Computed values

HSE06-D3(BJ)//r2SCAN+rVV10 gives tricarbonyl(trimethylenemethane)ruthenium adsorbed on a full inhibitor layer of (dimethylamino)trimethylsilane (bound by SiMe3(NMe2) + H* → SiC3H9* + C2H7N; 2.0 per nm²), less one molecule per cell, on OH/NH-covered β-Si₃N₄(0001), with 6.0 OH nm⁻² and 6.0 NH nm⁻² (surface cell area 1.50 nm²) (remark: not checked against measurements; the slab has a lower form) a molecular ΔE_ads (negative for binding) of -0.73 eV. optB88-vdW//r2SCAN+rVV10 predicts that H2 adsorbed on a full inhibitor layer of ethanol (bound by EtOH + OH* → C2H5O* + H2O; 3.4 per nm²) on amorphous SiO₂ film surface with an areal OH density of 4.1/nm² (surface cell area 1.45 nm²) (remark: r2SCAN+rVV10 missed its lab check on layers' densities and losses; one patch of a glass that a learned potential made; the slab has a lower form) has a molecular ΔE_ads (negative for binding) of -0.17 eV. optB88-vdW//r2SCAN+rVV10 predicts that tetrakis(tert-butoxo)hafnium adsorbed on a full inhibitor layer of bis(dimethylamino)dimethylsilane (bound by SiMe2(NMe2)2 → SiC6H17N2* + ½ H2; 1.9 per nm²) on clean (0001) facet of Ru (surface cell area 1.57 nm²) (remark: not checked against measurements) has a molecular ΔE_ads (negative for binding) of -1.20 eV. rev-vdW-DF2//r2SCAN+rVV10 predicts that MoCl5 adsorbed on a full inhibitor layer of 1-octanethiol (bound by OctSH + OH* → C8H17S* + H2O; 4.5 per nm²), less one molecule per cell, on amorphous Al₂O₃ film surface with an areal OH density of 7.2/nm² (surface cell area 1.11 nm²) (remark: not checked against measurements; includes a rearrangement of the surface; one patch of a glass that a learned potential made; the slab has a lower form) has a molecular ΔE_ads (negative for binding) of -1.12 eV. r2SCAN+rVV10 gives Mo(CO)6 adsorbed on a full inhibitor layer of ethanethiol (bound by EtSH → C2H5S* + ½ H2; 6.1 per nm²) on bare W(110) (1.48 nm² cell) (remark: not checked against measurements) a molecular ΔE_ads (negative for binding) of -0.36 eV. optB88-vdW//r2SCAN+rVV10 predicts that tricarbonyl(2,3-dimethylbutadiene)ruthenium adsorbed on a full inhibitor layer of acetic acid (bound by AcOH → C2H3O2* + ½ H2; 5.6 per nm²) on clean TiN(100) surface (surface cell area 1.78 nm²) (remark: not checked against measurements; its electronic state is in doubt) has a molecular ΔE_ads (negative for binding) of -0.55 eV. optB88-vdW//r2SCAN+rVV10 gives HfI4 adsorbed on a full inhibitor layer of bis(dimethylamino)dimethylsilane (bound by SiMe2(NMe2)2 + H* → SiC4H12N* + C2H7N; 1.7 per nm²), less one molecule per cell, on amorphous HfO₂ film surface with an areal OH density of 6.7/nm² (surface cell area 1.19 nm²) (remark: not checked against measurements; one patch of a glass that a learned potential made) a molecular ΔE_ads (negative for binding) of -1.38 eV.